Computed values

Q: What does LAK ΔSCF on r2SCAN geometries give for a Ga atom (neighbours O at 1.80, 1.85, 1.87 and 1.99 Å; nearest metal Zn at 2.86 Å; 2.53 Å from the defect) at an O vacancy (charge +2; the missing O was bonded to 1 In, 1 Ga and 1 Zn; nearest metals In at 1.8 Å, Zn at 2.1 Å, Ga at 2.5 Å, Zn at 2.8 Å and Zn at 3.1 Å) in low-density non-crystalline InGaZnO4 (mass density 5.24 g/cm³) (remark: not checked against measurements; a learned potential made the glass; includes a lasting rearrangement of the glass; without the cell's charged background, about 0.2 eV higher per unit of positive charge)?
A: The gallium 2p core-level binding energy minus its mean value in the film without defects is 0.52 eV.